First-principles data

hafnium zirconium indium carbide (Hf2ZrInC) (P4/mmm), constrained to the Hf2TiInC lattice
functional: r2SCAN meta-GGA
remark: without LO-TO splitting
ω_max(Γ): 788 1/cm

SnZnCu2S2Se2 (C2)
functional: HISS
electron band mass: 0.16 m_e